Cl-substituted hexagonal La2O3(0001), initially bare, with 3.3 O per nm² each swapped for 2 Cl, surface area of 1.20 nm² per cell by r2SCAN+rVV10 (remark: a rebuilt layer, which a real surface needn't reach; from a provisional projection) => mean Cl-La ICOHP (added Cl bonded to 3 La) -2.47 eV, mean Cl-La bond order ICOBI (added Cl bonded to 3 La) 0.38